{"formula": "cleavage of adsorbed cyclo[CH(SiI2)CHCHCHCH] into adsorbed cyclopentadienyl and adsorbed SiI2 on the Si-terminated Mo3Si(110) surface", "xc": "rev-vdW-DF2", "remark": "the barrier may be too low, as DFT didn't follow the whole path; the barrier may be far too high, as the path may not begin at the reactant's lowest pose", "Si-C distance in the transition state (breaking bond) [Å]": 2.56, "magnitude of the transition state's imaginary frequency (rigid slab) [cm-1]": 142, "net Bader charge on the adsorbate in the transition state [e]": -1.07, "zero-point correction to the forward barrier [eV]": -0.04}